{"formula": "a-SiO2 (4.1 OH/nm²)", "case": "reaction O-H* + Ru(acac)2(CO)2 → O-Ru(acac)(CO)2* + Hacac (Ru(acac)2(CO)2 = bis(acetylacetonato)dicarbonylruthenium), 10 Pa gas pressure, 1.45 nm² cell", "xc": "transition-state theory on r2SCAN+rVV10", "remark": "this method missed its lab check on sticking probabilities; an approximate top, which may be no true saddle; crowded by its periodic images; one patch of a glass that a learned potential made; the saddle may be that of another motion; the slab has a lower form", "Arrhenius activation energy of the reaction from the adsorbed state (250 °C) [eV]": 1.07, "log10 of the prefactor of the reaction from the adsorbed state in s⁻¹ (250 °C)": 12.5, "log10 of the rate constant of the reaction from the adsorbed state in s⁻¹ (250 °C)": 2.2, "log10 of the reverse rate constant in s⁻¹ (250 °C)": 6.6, "log10 of the forward rate per site in s⁻¹, ignoring the reverse reaction (250 °C)": -2.2}
{"formula": "the gas-phase oxidative addition MoBr4 + Si2H6 → Mo(SiH3)2Br4", "xc": "ωB97M-V//ωB97X-D3(BJ)", "remark": "this method missed its lab check on transition metals' reaction enthalpies", "reaction enthalpy at 298 K [kJ/mol]": 110.8, "Gibbs energy of reaction at 100 °C and 1 bar [kJ/mol]": 178.8, "Gibbs energy of reaction at 200 °C and 1 bar [kJ/mol]": 196.6, "Gibbs energy of reaction at 300 °C and 1 bar [kJ/mol]": 214.2, "Gibbs energy of reaction at 400 °C and 1 bar [kJ/mol]": 231.5}
{"formula": "silicon (Si)", "sg": "Fd-3m, #227", "case": "ordered alloy with Sn on 1 of 16 Si sites, charge-neutral Si15Sn cell with F-43m symmetry, under [111] uniaxial tensile stress, remaining stresses zero", "xc": "r2SCAN", "distance between the Si-Si neighbours that the load stretches most (at 0% tensile strain) [Å]": 2.389, "distance between the Si-Si neighbours that the load stretches most (at 1% tensile strain) [Å]": 2.406, "distance between the Si-Si neighbours that the load stretches most (at 2.5% tensile strain) [Å]": 2.433, "distance between the Si-Si neighbours that the load stretches most (at 5% tensile strain) [Å]": 2.484, "distance between the Si-Si neighbours that the load stretches most (at 7.5% tensile strain) [Å]": 2.540, "distance between the Si-Si neighbours that the load stretches most (at 10% tensile strain) [Å]": 2.606}
{"formula": "NH3* on Si/Ti-terminated Ti5Si3(0001)", "xc": "detailed balance with unit sticking on r2SCAN+rVV10//rev-vdW-DF2", "remark": "the same calculation in rev-vdW-DF2 missed its lab check on binding energies; run without spin, with rev-vdW-DF2's change with spin added; the program warned about an electronic state", "log10 of the desorption rate constant in s⁻¹ (200 °C)": 2.0, "log10 of the desorption rate constant in s⁻¹ (300 °C)": 4.3, "log10 of the desorption rate constant in s⁻¹ (400 °C)": 5.9}